First-principles data

| Formula | Symmetry | Method | Remark | Electron band mass [mₑ] |
|---|---|---|---|---|
| Hf2SnS4Se2 | Cm | DFT (r2SCAN) | doubtful | 0.67 |
| ordered CsNaS0.5Te0.5 | P4mm | DFT (PBEsol) | - | 0.24 |
| Al5P2AsBi2 | I-4m2 | revTPSS | - | 0.21 |
| SrNiSO6 | P312 | HISS+SOC | doubtful | 3.19 |
| BeGePAs | I2_12_12_1 | DFT (PBEsol) | - | 0.31 |
| MgZnHg4S5Se | Cm | DFT (r2SCAN) | - | 0.08 |
| K2HgPbO4 | P2/m | EV93 | - | 0.39 |
| calcium hafnium zirconium nitride Ca3HfZr2N6 | C2/m | DFT (r2SCAN) | doubtful | 0.30 |
| beryllium cadmium oxide BeCd3O4 | I-42m | DFT (r2SCAN) | - | 0.17 |
| ordered Al0.25Ga0.75As0.5Sb0.5 | C2 | DFT (PBEsol) | - | 0.03 |
| lead gallium oxide Pb3Ga2O6 | I4/mmm | DFT (PBEsol) | - | 0.39 |
| Ag2SiS3 | Cc | r²SCAN+D3(BJ)-ATM | - | 0.23 |
| Mg4VO5 | I4/m | DFT (PBEsol) | not the ground state | 0.35 |
| sodium lithium hafnium oxide Na2Li2HfO4 | C2/m | DFT (PBEsol) | - | 0.54 |
| CdZn3Ge2O8 | R-3m | AM05 | - | 0.21 |
| SiCO4 | P1 | DFT (PBEsol) | - | 0.62 |